DFT results

We ran PBEsol on tetragonal Sn2GePb (I-42d, tetragonal) and found that its V/N is 33 Å3/atom.
When Hg3Cd2Te5 (R-3m) is calculated with LDA, the computed VBM–CBM gap is 0.0 eV.